DFT results

dimolybdenum carbide [Pbcn], added Re atom, on a Mo site, having kicked out the Mo atom | r2SCAN meta-GGA | net Bader charge of rhenium: 0.26 e | local magnetic moment on Re: 0 μB | relaxation volume: 15.8 Å3 | closest Re-C contact: 2.00 Å | closest Re-Mo contact: 2.39 Å
Re at an Ta site in a-Ta50C25N25, arithmetic mean over sites | r2SCAN meta-GGA (remark: a learned potential made the glass) | Re Bader charge: 0.40 e | Bader volume of Re: 16.6 Å3 | magnetic moment of Re: 0 μB | NN distance around Re: 2.03 Å
Re on Ni's site in amorphous Ni60Nb40, mean over sites | r2SCAN meta-GGA (remark: a learned potential made the glass) | Re Bader charge: -0.85 e | Bader volume of Re: 18.8 Å3 | magnetic moment of Re: 0 μB | NN distance around Re: 2.45 Å
Re at an Ti site in a-TiSi, arithmetic mean over sites | r2SCAN meta-GGA (remark: a learned potential made the glass) | Re Bader charge: -0.87 e | Bader volume of Re: 20.1 Å3 | magnetic moment of Re: 0 μB | NN distance around Re: 2.45 Å